r2SCAN meta-GGA gives interstitial H in amorphous Ga-Zn oxide (Ga:Zn = 1:1) (charge -1, with H bonded to Zn at 1.64 Å, Zn at 1.64 Å, and 2.59 Å from the nearest O) (remark: a learned potential made the glass; this method's wavenumbers just missed their lab check) a highest harmonic vibrational frequency of H of 1854 cm-1 and a net charge on H by Bader partitioning of -0.44 e.
ωB97M-V/SMD//B3LYP-D4 gives the aqueous cleavage of the Al-O bond of Al(OH)2(H2O)-OSi(OH)3 (a cluster model of a silicate of Al) by HF2⁻ with NH4⁺ (3 further explicit waters, etchant at 1 mol/L, its parts already together, a path on which the metal first binds the new group) (remark: this method missed its lab check; the metal has fewer neighbors than in many solids, so may react far more easily than its film; the metal may hold too few waters; ωB97M-V's barriers on metals are below measured ones; forms with a further bridge, which can be much lower, were left out) a largest free energy barrier at 25 °C measured from the reactants or any preceding minimum of 57.6 kJ mol⁻¹ and a common logarithm of the transition-state theory (TST) rate per bond per second with 1 molar pre-associated etchant at 25 °C of 2.7.
one-shot HSE06 on r²SCAN+rVV10 orbitals and geometries gives a substrate-free Hf0.5Zr0.5O2 film with a thickness of 8 cation layers, cut parallel to the (100) plane of the polar Pca21 crystal (c as the polar axis, Hf layers alternating with Zr layers, each surface carrying 2 adsorbed H2O per 26 Å²) (remark: not checked against measurements; sensitive to the arrangement of H; the k-mesh can miss a band edge) a bulk-referenced electron affinity (positive polarization face) of 1.08 eV and an E_vac − E_CBM(bulk) at the negative polar face of 1.51 eV.
DFT (PBEsol) predicts that the band of the symmetric N-H stretch of weakly hydrogen-bonded NH2 bonded to Si (one mode per cell) at the reacting site after the step N-H* + HfCp(NMe2)3 → N-Hf(C5H5)(NMe2)2* + HNMe2 on β-phase Si3N4 (0001) surface with areal densities of 6.0 NH2/nm² and 6.0 NH/nm² (1.5 nm² surface cell) (remark: not checked against measurements; the product may have lower forms; rough, from few k-points) has a per-cell infrared absorption intensity summed over x and y in the surface plane of 140 km/mol.
HSE06 on r²SCAN geometries predicts that an O atom (bonded to 2 In and 2 Ga at 1.89 to 2.24 Å) in amorphous indium gallium oxide with an atomic In:Ga ratio of 1:2 (pristine structure from quench run 2) (remark: such values missed their lab check; a learned potential made the glass; the sign means little, as η is near 1) has a ¹⁷O quadrupolar coupling constant C_Q of 2.41 MHz.
RPBE gives ZrSi2 in Cmcm (remark: not checked against measurements) a (ħω_p,a)² of 15.0 eV², a ħ²ω_p² (Drude, E ∥ b) of 6.38 eV² and a c-axis Drude plasma energy squared of 17.4 eV².
HSE06 ΔSCF on r²SCAN geometries gives Al on Hf's site next to interstitial H in monoclinic HfO2 in P21/c (charge 0, atom: Al with 6 O at 1.87 to 2.18 Å, part of the defect) (remark: such values missed their lab check, which had only other elements) an Al 2p core-level shift with respect to Al_Hf in the -1 charge state of 0.24 eV.
ωB97M-V/SMD//B3LYP-D4 gives the 2nd TS for Si-O cleavage with OH⁻(aq) as the etching species and the Si(OH)3-OSiH3 cluster standing in for SiO2 (2 further explicit waters, etchant at 1 mol/L, associative path; at this point: Si-O breaks) a Si(central)–O(leaving) Wiberg index of 0.27, an IAO charge on the central Si atom of 1.88 e and an intrinsic atomic orbital (IAO) charge of the departing oxygen of -1.03 e.
DD-PBE0 on HSE06 geometries predicts that interstitial C next to interstitial O in diamond cubic Si in Fd-3m (charge +1, spin 1/2, about Cs symmetry, nucleus: Si with 4 Si at 2.33 to 2.36 Å, 5.15 Å from the atom with the most spin, mean of 2 alike) (remark: sensitive to the k-mesh) has a spin density integrated over the atom's Voronoi cell of 0.016 electrons.
DD-r²SCAN predicts that the vacancy-vacancy pair (VZn–VO) in Ga1 In1 O4 Zn1 in P2/m (with an ordered cation distribution, O site with local environment 2 Ga + 2 Zn, mean neighbour distance 1.99 Å, net spin moment 0 μB when the charge is +2 and 1 μB when it is +1, in a metastable geometry when it is +1) (remark: one charge is never the lowest (negative U); such values missed their lab check) has an E_rel (q = +2, from the q = +1 geometry) of 1.51 eV, a dimensionless Huang–Rhys coupling constant S for the defect relaxing in charge state +2 from its charge +1 geometry of 57, a ħΩ (charge +2, +2/+1 configuration coordinate) of 24 meV, a ħΩ (charge +1, +2/+1 configuration coordinate) of 23 meV and a spectral width of the emission at T = 0 K (h⁺ capture, initial q = +1) of 0.52 eV.
HSE06 ΔSCF on r²SCAN+rVV10 geometries predicts that a Ga atom (in C2H6Ga; bonded to 2 C, and to O of the surface) of reacted GaMe3 (split into C2H6Ga (on O) and CH3 (on Si)) on amorphous SiO2 with 4.1 Si-CH3 per nm² (coverage 0.69 per nm²) (remark: not checked against measurements; one small patch, and a learned potential made the glass; other products may be lower) has a Ga 2p3/2 CLS (ref. Ga bound to 3 C in GaMe3 gas) of 0.05 eV.
r²SCAN-D4//ωB97X-D3(BJ) gives F⁻ production by DEA to gas-phase NbF5(PH3) with NbF4(PH3) as the neutral fragment (remark: not checked against measurements) a thermodynamic energy threshold E_thr at 0 K of 2.24 eV.